{"formula": "monoclinic zirconium trialuminide", "sg": "No. 12", "case": "germanium substituting for aluminum (site 2 of 3), 1 out of 24", "xc": "SCAN", "N(E) within ~0.4 eV of EF [states/eV per atom]": 0.266}
{"formula": "orthorhombic IrNiSi2", "sg": "No. 25", "case": "neutral antisite nickel on the silicon sublattice (next to 2 Ir, 4 Ni and 6 Si), supercell of 32 atoms", "xc": "PBE", "N(E) within ~0.4 eV of EF [states/eV per atom]": 0.392}
{"formula": "orthorhombic VW2NbS8", "sg": "No. 25", "case": "phosphorus substituting for sulfur (site 3 of 4), 1 out of 16", "xc": "PBE+D3(BJ)", "N(E) within ~0.4 eV of EF [states/eV per atom]": 0.417, "spin polarization around the Fermi energy [%]": -13.47, "total spin moment ms of the cell [μ_B]": 2.641, "max. atomic spin moment ms [μ_B]": 0.713}
{"formula": "trigonal MnVCS", "sg": "No. 156", "xc": "PBE", "N(E) within ~0.4 eV of EF [states/eV per atom]": 0.735, "spin polarization around the Fermi energy [%]": 5.98, "max. atomic spin moment ms [μ_B]": 2.150}
{"formula": "trigonal W2Mo", "sg": "No. 164", "case": "neutral antisite molybdenum on the tungsten sublattice, supercell of 27 atoms", "xc": "PBEsol", "N(E) within ~0.4 eV of EF [states/eV per atom]": 0.530}
{"formula": "L12 LaSn3", "sg": "Pm-3m", "xc": "revPBE", "N(E) within ~0.4 eV of EF [states/eV per atom]": 0.585}
{"formula": "monoclinic Cd6S4TeSe", "sg": "No. 8", "xc": "r²SCAN", "N(E) within ~0.4 eV of EF [states/eV per atom]": 0.074}
{"formula": "hexagonal Ti3Co3Si2Ge", "sg": "No. 174", "xc": "PBEsol", "N(E) within ~0.4 eV of EF [states/eV per atom]": 0.740}